strontium iron hydride Sr2FeH6 (Fm-3m, no. 225), (111) facet, 12.9 Å film
functional: PBE
remark: doubtful
VBM depth below vacuum: 2.39 eV

hafnia(100) slab (P4_2/nmc, no. 137), 5.3 Å film
functional: optB88-vdW
VBM depth below vacuum: 5.16 eV

Ge2 N4 Si1(010) slab (P2_1/m, no. 11), 7.6 Å film
functional: PBE0@PBE
VBM depth below vacuum: 7.14 eV

ordered Bi2S1.5Te1.5, isolated sheet
functional: revPBE+D3(BJ)
VBM depth below vacuum: 5.51 eV

Al1 Ga2 P2 Sb1(11-20) slab (P3m1, no. 156), 4.1 Å film
functional: PW91
VBM depth below vacuum: 5.33 eV

thallium indium phosphide TlIn2P3 (P3m1, no. 156), (11-20) facet, 6.3 Å film
functional: HSEsol
VBM depth below vacuum: 5.52 eV

moganite (silica), (001) facet, 3.4 Å film
functional: r2SCAN
VBM depth below vacuum: 8.77 eV
measured: SiO2 (amorphous): ionisation energy 9.4 eV

beta-gallium(III) oxide(100) slab, 12.1 Å film
functional: PBE+D4
VBM depth below vacuum: 7.13 eV

rock-salt scandium nitride(110) slab (Fm-3m, no. 225), 6.4 Å film
functional: PBEsol
VBM depth below vacuum: 3.56 eV

orthorhombic strontium hafnate(001) slab (Pnma, no. 62), 8.6 Å film
functional: PBEsol
VBM depth below vacuum: 5.83 eV

ordered Mg0.5Zn0.5Te(11-20) slab (P3m1, no. 156), 6.6 Å film
functional: PBEsol
VBM depth below vacuum: 5.60 eV

wurtzite zinc telluride(10-10) slab, 14.8 Å film
functional: PBE
VBM depth below vacuum: 4.87 eV
measured: ZnTe (cubic): ionisation energy 5.76 eV (298 K, photoelectric threshold)

B1 calcium selenide(001) slab, 11.9 Å film
functional: RPBE
VBM depth below vacuum: 4.62 eV

ordered CrOBr0.25Cl0.75, isolated sheet
functional: r2SCAN
remark: doubtful
VBM depth below vacuum: 6.26 eV

ordered In0.5Al0.5N(11-20) slab (P3m1, no. 156), 5.0 Å film
functional: PBE+D3(BJ)
VBM depth below vacuum: 5.12 eV

ordered Hf0.5Zr0.5S2 (C2/m, no. 12), isolated sheet, 2 layers
functional: r²SCAN+rVV10
VBM depth below vacuum: 6.67 eV

ScNbO4 (Pmn21), (100) surface, 6.8 Å film
functional: PBE
VBM depth below vacuum: 6.07 eV

Cd2 S1 Se2 Zn1(100) slab (I-4m2, no. 119), 8.4 Å film
functional: LDA
VBM depth below vacuum: 5.81 eV

ordered In0.25Ga0.25Al0.5N(100) slab (I-4, no. 82), 11.4 Å film
functional: r²SCAN+D3(BJ)-ATM
VBM depth below vacuum: 5.05 eV

sinoite (disilicon dinitride oxide), (010) facet, 8.3 Å film
functional: PBE
VBM depth below vacuum: 6.55 eV

magnesium tungstate(110) slab (I4_1/amd, no. 141), 9.5 Å film
functional: PBE0@PBE
VBM depth below vacuum: 8.84 eV

titanium orthosilicate(100) slab (Cmmm, no. 65), 9.4 Å film
functional: PBEsol+U
VBM depth below vacuum: 7.52 eV

cubic magnesium germanide(111) slab, 11.1 Å film
functional: PBEsol+D3(BJ)
VBM depth below vacuum: 2.92 eV

SnPt2S2Te2Se2, sheet
functional: r2SCAN
VBM depth below vacuum: 5.82 eV